Task: estimate the rev-vdW-DF2 result for GaBS₂ in P6̄m2.
Answer: calculated minimum direct band gap 2.430 eV